Calculated properties

r²SCAN+rVV10 predicts that monoclinic TlSbP2S6 (P21, No. 4) has a 6s orbital population per Tl atom (occupied states) of 2.0, a normalized first moment of the occupied Tl 6s projected density of states about the VBM of -3.57 eV, a 6p orbital population per Tl atom (occupied states) of 0.9, a 5s orbital population per Sb atom (occupied states) of 1.9, a normalized first moment of the occupied Sb 5s projected density of states about the VBM of -8.00 eV and a 5p orbital population per Sb atom (occupied states) of 2.3.